DFT results

Crystal, Case, Method, Result
wurtzite gallium mononitride, "Be_Ga-As_N, charge 0, spin 1/2, about Cs symmetry, nucleus: Ga with 3 N at 1.92 to 1.93 Å and 1 As at 2.30 Å, 2.3 Å from the atom with the most spin", r2SCAN on HSE06 geometries, quadrupole coupling eQVzz/h of ⁶⁹Ga 13.1 MHz; net spin on the atom (in its Voronoi cell) 0.013 electrons
monoclinic gallia, "N_O-Cl_O, charge +1, spin 1/2, on the O site with 3 Ga at a mean 1.91 Å and the O site with 3 Ga at a mean 1.87 Å, about C1 symmetry, nucleus: Ga with 3 O at 1.83 to 1.86 Å and 1 N at 1.90 Å, 1.9 Å from the atom with the most spin", HSE06 hybrid DFT, quadrupole coupling eQVzz/h of ⁶⁹Ga 13.8 MHz; field-gradient asymmetry η 0.26; net spin on the atom (in its Voronoi cell) -0.002 electrons; net s spin on the atom (in its PAW sphere) -0.007 electrons; net p spin on the atom (in its PAW sphere) -0.010 electrons; net d spin on the atom (in its PAW sphere) 0.009 electrons